Computed values

1. Ni2Pt2GeSi3 [Pm], 2 + 2 superlattice: r2SCAN meta-GGA (remark: doubtful: it includes the strain energy of another functional's geometry) formation enthalpy -0.52 eV atom⁻¹